DFT results

According to GGA-PBE, ordered Cd$_{0.75}$Hg$_{0.25}$Se in No. 6 has a V/N of 30 Å3/atom.

According to LAK, Pd2In3 in P-3m1 has a computed bandgap energy of 0.0 eV.

According to r²SCAN, Si$_3$Ge$_2$Sn in No. 44 (biaxially strained by +1.2% in the (001) plane) has a V/N of 23 Å3/atom.

At the PET-OMat-S+D3(BJ) (machine-learned potential) level, rhombohedral LaAlO3 in R-3c (+1% biaxial strain in the (0001) plane) shows a min. optical phonon freq. at Γ (imag. as negative) of -27.71 1/cm.

At the rSCAN level, NiAuPd$_2$In$_2$ in No. 156 (remark: doubtful: it includes the strain energy of another functional's geometry) shows an E$_{form}$ of -0.3 eV per atom.

According to GGA-PBE, ScSb$_3$Se$_3$Te$_3$ in No. 8 (under 1 GPa pressure) (remark: doubtful) has a hole effective mass (harmonic mean over directions) of 0.304 m₀.

According to GGA-PBEsol, Ba$_2$ZrSnS$_6$ in No. 123 has an electronic density of states near the Fermi level (within about 0.2 eV) of 0.235 states/eV per atom.

According to PET-OMat-S (machine-learned potential), CaTiCd4Sb4 in P2/m, monoclinic (+1.2% uniaxial strain along [010]) has a V/N of 28 Å3/atom.

According to GGA-PBE, Hf$_4$CN$_2$ in No. 67 has an electronic density of states near the Fermi level (within about 0.4 eV) of 0.462 states/eV per atom.

According to MACE-MPA-0 (machine-learned potential), ordered Mg$_{0.5}$Cd$_{0.25}$Zn$_{0.25}$S in No. 99 has an E$_{form}$ of -0.9 eV per atom.

At the GGA-PBE level, ordered Sn$_{0.125}$Si$_{0.375}$Ge$_{0.5}$ in No. 38 (under 4 GPa pressure) shows a longest Ge bond length in the first coordination shell of 2.566 angstrom and a volumetric strain of -5.356 %.

At the r2SCAN+D3(BJ) level, a two-dimensional crystal of ordered Sn$_{0.5}$Si$_{0.5}$SSe (both in-plane lattice constants changed by +6%) (remark: doubtful) shows an IP of 6.9 eV.

At the GGA-PBEsol level, YCrGe2 in Cmcm shows an E$_{form}$ of -0.3 eV per atom.

At the TPSS level, InAl3O6 in R3 shows a m$_e$* of 0.34 m₀.

At the GGA-PBEsol level, HfSi$_5$N$_8$ in No. 6 (biaxially strained by +2.4% in the (001) plane) (remark: doubtful) shows a m$_e$* of 0.68 m₀.

At the GGA-PBEsol level, InBi in F-43m (+3% biaxial strain in the (110) plane, other dimensions held) (remark: doubtful) shows an electronic density of states near the Fermi level (within about 0.2 eV) of 0.119 states/eV per atom and a strain energy E$_s$ of 14.65 meV atom⁻¹.

According to GGA-PBE, Mo12Pt2AgAl in P2/m (-3% biaxial strain in the (010) plane) has a V/N of 15 Å3/atom.

According to GGA-PBEsol, InGa$_2$Sb$_3$ in No. 119 has a min. optical phonon freq. at Γ (imag. as negative) of 40.67 1/cm.

According to rev-vdW-DF2, ordered TiS$_{0.25}$Te$_{1.75}$ in No. 6 (cell parameters taken from Mo$_4$STe$_7$) has an electronic density of states near the Fermi level (within about 0.4 eV) of 0.827 states/eV per atom.

At the SevenNet-l3i5 (machine-learned potential) level, TiTa$_2$Nb$_2$N$_5$ in No. 12 (biaxially strained by -0.5% in the (001) plane) shows a V/N of 11 Å3/atom.

At the Stillinger-Weber (force field) level, ordered HgS$_{0.25}$Se$_{0.25}$Te$_{0.5}$ in No. 156 shows a bulk modulus B of 49 GPa.

According to GGA-PBEsol, K2PdF4 in I4/mmm has a theoretical density of 3.660 g cm⁻³, an average nearest-neighbor distance of 2.228 angstrom, an a-axis lattice constant of 4.302 angstrom, a cell parameter along the c axis of 12.78 angstrom and a mean bond length between the Pd site and its 6 nearest neighbours of 2.122 angstrom.

According to WC, TaNb$_2$N$_3$ in No. 12 has a computed bandgap energy of 0.0 eV.

At the MACE-MPA-0 (machine-learned potential) level, WRuIr$_2$O$_8$ in No. 65 shows an isotropic shear modulus μ (Hill approximation) of 75.14 GPa, a Hill-averaged Young's modulus of 204.4 GPa, a polycrystalline Poisson's ratio ν (Hill average) of 0.360, a longitudinal sound velocity v$_l$ (polycrystalline) of 5.939 km/s, a polycrystalline shear wave velocity of 2.777 km/s and a θ$_D$ from elastic constants of 414.5 K.

At the GGA-PBE level, Nb$_4$C$_2$PS in No. 187 (biaxially strained by +2.4% in the (0001) plane) shows an a-axis lattice constant of 3.382 angstrom, a cell parameter along the c axis of 11.39 angstrom, a theoretical density of 6.751 g cm⁻³, an average nearest-neighbor distance of 2.332 angstrom, a minimum first-shell distance around S of 2.641 angstrom and a longest S bond length in the first coordination shell of 2.641 angstrom.

According to PBE+D4, Cd$_2$ZnCl$_6$ in No. 164 (uniaxial [11$\bar{2}$0] strain of +4.5%) has a computed bandgap energy of 3.5 eV.

At the MACE-MPA-0+D3(BJ) (machine-learned potential) level, TiSiC$_2$ in No. 156 shows a V/N of 12 Å3/atom.

At the SevenNet-0 (machine-learned potential) level, Ti$_6$GaBSb in No. 174 (remark: without LO-TO splitting) shows a highest optical phonon frequency at Γ of 475 1/cm.

According to HSE, C5Si in P3m1 has a computed bandgap energy of 2.6 eV.

According to GGA-PBEsol, Li2BeSiO4 in Pc has a minimum first-shell distance around O of 1.639 angstrom and a longest O bond length in the first coordination shell of 1.659 angstrom.

At the GFN1-xTB (tight binding) level, RuCo$_2$NiSi$_8$ in No. 12 shows a V/N of 15 Å3/atom.

According to GGA-PBE, ordered Sc$_{0.75}$In$_{0.25}$N in No. 65 has an a-axis lattice constant of 6.413 angstrom, a cell parameter along the b axis of 9.162 angstrom, a cell parameter along the c axis of 3.230 angstrom, a theoretical density of 5.349 g cm⁻³, an average nearest-neighbor distance of 2.252 angstrom and a minimum first-shell distance around In of 2.314 angstrom.